compound  space group  system  functional  calculated band gap [eV]
AgCuIn2  P-6m2  -  optB86b-vdW  0.00
TaNbAu8Ag2  P4/mmm  superlattice, 1/1 stacking  GAM  0.00
GeSnC  I4_1md  -  LDA  0.00
La2Ni4InPb  Pmm2  superlattice, 1/1 stacking  WC  0.00